First-principles data

Co2 Ir3 La18 Ni1 (P-1, triclinic) / r2SCAN / formation energy: -0.3 eV per atom
Ag8 Ni1 (I4/mmm, tetragonal) / LDA / calculated VBM–CBM gap: 0.0 eV
Cu2 Se1 Si1 Te2 (Cmc2₁, orthorhombic) / SCAN / electron effective mass: 0.42 m_e
(110)-oriented Hg1 O2 Rb2 surface (I4/mmm, tetragonal), 11.6 Å thick layer / r2SCAN+D4 / electron affinity χ: 1.4 eV
Hf1 N2 O1 Zr1 (I4mm, tetragonal) / MACE-MPA-0 (machine-learned potential) / average volume per atom: 18 A^3/atom
(100)-oriented Ni1 Pt2 Zn1 surface (I4/mmm, tetragonal), 7.8 Å thick layer / HSE06 (remark: doubtful: it includes the strain energy of another functional's geometry) / surface energy γ: 1.8 J/m^2
Co2 Ni5 Pt5 (C2/m, monoclinic), Ag substitutional on Pt (Ag_Pt) (next to 8 Ni and 4 Pt), 1 out of 15 / HSE06 (remark: doubtful: the cells may be in different spin or electronic states, so their differences needn't come from the stated change) / DOS near E_F (about ±0.4 eV): 0.289 states/eV per atom / spin polarisation in the vicinity of the Fermi level: -24.72 % / total spin moment per cell: 33.52 Bohr magnetons
Ti2PtAl3 (P63/mmc), (10-10) surface, 13.4 Å film / PBEsol / DOS near E_F (about ±0.2 eV): 0.990 states/eV per atom / spin polarisation in the vicinity of the Fermi level: -6.58 % / largest atomic spin magnetic moment: 0.375 Bohr magnetons
(010)-oriented As3 Mo1 P1 Ta3 surface (Cm, monoclinic), 8.4 Å thick layer / HSE06 / DOS near E_F (about ±0.2 eV): 0.332 states/eV per atom
ZrTi2Pd3GeSi2 (Cm) / WC / reciprocal of the direction-averaged inverse hole effective mass: 0.795 m_e
LaYCo2 (Amm2), (010) surface, 4.0 Å film / PBEsol / spin polarisation in the vicinity of the Fermi level: -30.39 % / largest atomic spin magnetic moment: 0.742 Bohr magnetons
(100)-oriented Ca2 Pd3 Sb2 surface (C2/m, monoclinic), 14.9 Å thick layer / PBEsol / surface energy γ: 0.8 J/m^2
Ge5 Se2 Sn3 Te6 (Cm, monoclinic) / r2SCAN / a-axis lattice constant: 7.863 Å / unit cell dimension b: 4.237 Å / lattice constant c: 27.80 Å
(11-20)-oriented Sn2 Sr1 Te3 surface (P-3m1, trigonal), 11.3 Å thick layer / HSE06 / calculated minimum vertical band gap: 0.830 eV
As1 Ba2 (Fm-3m, cubic), neutral vacancy on the Ba sublattice (V_Ba), simulation box of 24 atoms / HSE06 / DOS near E_F (about ±0.4 eV): 0.532 states/eV per atom
Co4 Cr1 Ge4 Mn7 (P-43m, cubic) / PBEsol (remark: doubtful) / net magnetic moment μ: 0.7 μ_B/atom